{"formula": "monoclinic Ag2ZnGa2S5", "sg": "Cm", "xc": "DFT (r2SCAN)", "volume [Å^3/atom]": 21}
{"formula": "YCuPb", "sg": "P63/mmc", "xc": "SevenNet-0 (machine-learned potential)", "lowest zone-center optical phonon frequency (negative if imaginary) [cm^-1]": -87.34}